DFT results

With SevenNet-l3i5 (machine-learned potential), we obtain for orthorhombic Y6Rh2Al5SnGe4 [No. 38] an E_form of -0.88 eV per atom.
With r²SCAN, we obtain for monoclinic YSc2AlN4 [No. 8] an E_form of -1.83 eV per atom.
Calculations on rhombohedral ordered Hf0.75Ti0.25Se2 [No. 166] with LDA yield an E_form of -1.26 eV per atom.
With HSE, we obtain for triclinic Rb4AuI2Cl [No. 2] an E_form of -1.40 eV per atom.
Calculations on tetragonal Ba2InSbO6 [No. 123] with GGA-PBEsol yield an E_form of -2.22 eV per atom.
Calculations on trigonal BaFeRhO6 [No. 149] with LDA yield an E_form of -1.81 eV per atom.
With GGA-PBEsol, we obtain for orthorhombic Fe2Co3PtNi2 [No. 25] an E_form of -0.06 eV per atom.
Calculations on rhombohedral In2Al5Sb6As [No. 160] with LDA (remark: doubtful: it includes the strain energy of another functional's geometry) yield an E_form of -0.13 eV per atom.
Calculations on trigonal RhCu3Al6 [No. 156] with GGA-PBEsol yield an E_form of -0.41 eV per atom.
Calculations on V5Se2 [I4/mmm] with vdW-DF3-opt1 yield an E_form of -0.39 eV per atom.
With HSE, we obtain for Zr4PtSi4 [C2/m] (remark: doubtful: it includes the strain energy of another functional's geometry) an E_form of -1.12 eV per atom.
Calculations on tetragonal ordered NiWSi1.5Ge0.5 [No. 99] with HSE yield an E_form of 0.04 eV per atom.
Calculations on cubic DyAgCu4 [No. 216] with PET-OMat-S (machine-learned potential) yield an E_form of -0.22 eV per atom.
Calculations on triclinic ordered Sc0.4In0.2Al0.4N [No. 2] with optB88-vdW (remark: doubtful: it includes the strain energy of another functional's geometry) yield an E_form of -1.53 eV per atom.
Calculations on triclinic MgLi2SiS4 [No. 1] with GGA-PBEsol yield an E_form of -1.08 eV per atom.
Calculations on rhombohedral RbK2Cu3Bi2 [No. 166] with r²SCAN yield an E_form of -0.18 eV per atom.
Calculations on BaCuPb2 [Cmcm] with GAM yield an E_form of -0.02 eV per atom.
Calculations on monoclinic K2SnSeTe [No. 11] with BLYP (remark: doubtful: it includes the strain energy of another functional's geometry) yield an E_form of -0.97 eV per atom.
Calculations on triclinic Co2NiPd2Al5 [No. 2] with SOGGA (remark: doubtful: it includes the strain energy of another functional's geometry) yield an E_form of -0.68 eV per atom.
With N12, we obtain for orthorhombic TaRh [No. 51] an E_form of -0.44 eV per atom.
With GGA-PBEsol, we obtain for ZnNi3S4 [P-43m] an E_form of -0.29 eV per atom.
With GGA-PBEsol, we obtain for rhombohedral Ga3Se2 [No. 166] an E_form of -0.32 eV per atom.
With HSE, we obtain for tetragonal Zr4FeNi [No. 97] an E_form of 0.02 eV per atom.
Calculations on Rb2NaLaF6 [I4/m] with HSE (remark: doubtful: it includes the strain energy of another functional's geometry) yield an E_form of -3.41 eV per atom.
Calculations on tetragonal HfNbZn6 [No. 123] with HSE yield an E_form of -0.17 eV per atom.
Calculations on KSrP [P4/nmm] with LDA yield an E_form of -0.74 eV per atom.
Calculations on trigonal MoZrSnSe6 [No. 149] with rev-vdW-DF2 yield an E_form of -0.64 eV per atom.
Calculations on CuZr [Pm-3m] with LDA (remark: doubtful: it includes the strain energy of another functional's geometry) yield an E_form of -0.13 eV per atom.
Calculations on delta-Gd6UO12 with MACE-MPA-0 (machine-learned potential) yield an E_form of -3.65 eV per atom.
With GGA-PBEsol, we obtain for trigonal ordered Cs0.5K0.5GeP [No. 156] an E_form of -0.28 eV per atom.
Calculations on rhombohedral ScIn2Al2As5 [No. 160] with PET-OMAD-S (machine-learned potential) yield an E_form of -0.39 eV per atom.
With PET-MAD-S 1.6 (machine-learned potential), we obtain for hexagonal NaCuS [No. 194] an E_form of -0.84 eV per atom.